MoCrNi2 (space group P4/mmm), -1.2% (001) biaxial strain | PBE (remark: doubtful: the k-mesh, or the interpolation on it, may be too coarse) | N(E) within ~0.2 eV of E_F 1.169 states/eV per atom
NiO, sheet | LDA (remark: doubtful) | N(E) within ~0.2 eV of E_F 0.629 states/eV per atom
FeB-type YPt (space group Pnma), -2.4% axial strain in the [001] direction | r2SCAN | N(E) within ~0.2 eV of E_F 0.550 states/eV per atom | energy difference ΔE with respect to the unstrained lattice 4.038 meV atom⁻¹ | σ_uniaxial (tensile > 0) -2.343 GPa
TaWS4 (space group P-6m2) | LDA | N(E) within ~0.2 eV of E_F 0.396 states/eV per atom
HfMoS4, sheet, +1.5% biaxial strain in its plane | PBE+SOC | N(E) within ~0.2 eV of E_F 0.578 states/eV per atom | energy difference ΔE with respect to the unstrained lattice 6.107 meV atom⁻¹ | average in-plane stress (tensile positive) 1.855 N/m
PdHfO3 (space group R-3) | PW91 | N(E) within ~0.2 eV of E_F 1.082 states/eV per atom
CoPt3Ge4 (space group Pm) | PBEsol | N(E) within ~0.2 eV of E_F 0.364 states/eV per atom
PtPbSi (space group F-43m) | SCAN | N(E) within ~0.2 eV of E_F 0.374 states/eV per atom | average band velocity magnitude at E_F 8.435 10⁵ m/s
LuNi2Ga2C (space group I4/mmm) | PW91 | N(E) within ~0.2 eV of E_F 0.460 states/eV per atom
Ga2NP (space group P-6m2) | rSCAN (remark: doubtful) | N(E) within ~0.2 eV of E_F 0.039 states/eV per atom
Pb2SiGe3 (space group P3m1), +3% equibiaxial strain in (0001), other strain components zero | SCAN | N(E) within ~0.2 eV of E_F 0.176 states/eV per atom
TaW3Ag (space group Cm), -2% uniaxial strain along [001] | r2SCAN (remark: doubtful: the average over energy may be far from the value at the Fermi level itself, and can even change the other way) | N(E) within ~0.2 eV of E_F 0.623 states/eV per atom
half-Heusler MgAuSn (space group F-43m) | SCAN | N(E) within ~0.2 eV of E_F 0.331 states/eV per atom | average band velocity magnitude at E_F 10.41 10⁵ m/s
Mn2GaAl2Si (space group P4mm) | PBEsol | N(E) within ~0.2 eV of E_F 0.304 states/eV per atom | spin polarization around the Fermi energy -1.33 % | largest local magnetic moment (spin contribution) 1.904 Bohr magnetons
Ba2Sn2Se3Te3 (space group Cm) | PBE | N(E) within ~0.2 eV of E_F 0.130 states/eV per atom
Ru2NS (space group Pmm2) | LDA | N(E) within ~0.2 eV of E_F 0.562 states/eV per atom | average band velocity magnitude at E_F 3.476 10⁵ m/s
Ag7In3 (space group P3m1), +1.6% axial strain in the [0001] direction | LAK | N(E) within ~0.2 eV of E_F 0.317 states/eV per atom
Pb3SiGe4 (space group P-43m) | PBE | N(E) within ~0.2 eV of E_F 0.159 states/eV per atom
Ni3Cu3Sn2 (space group Pm) | PBEsol | N(E) within ~0.2 eV of E_F 0.481 states/eV per atom
NbV2Si6 (space group C222), external pressure of 6 GPa | LDA | N(E) within ~0.2 eV of E_F 0.483 states/eV per atom
NbRu2Co (space group P4/mmm) | rSCAN | N(E) within ~0.2 eV of E_F 1.030 states/eV per atom | average band velocity magnitude at E_F 4.196 10⁵ m/s
Ni2AgSn (space group Fm-3m), +3.6% equibiaxial strain in (110), other strain components zero | PBEsol | N(E) within ~0.2 eV of E_F 0.609 states/eV per atom | average band velocity magnitude at E_F 5.788 10⁵ m/s | energy difference ΔE with respect to the unstrained lattice 35.37 meV atom⁻¹ | ⟨σ_∥⟩ (tension positive) 10.19 GPa
RuCo (space group Pm-3m) | PBE | N(E) within ~0.2 eV of E_F 1.784 states/eV per atom | average band velocity magnitude at E_F 3.160 10⁵ m/s | spin polarization around the Fermi energy -42.83 % | largest local magnetic moment (spin contribution) 1.450 Bohr magnetons | relative energy E_rel vs. the CuPt-type polymorph 131.5 meV atom⁻¹
Li3Al2 (space group R-3m) | PBE | N(E) within ~0.2 eV of E_F 0.195 states/eV per atom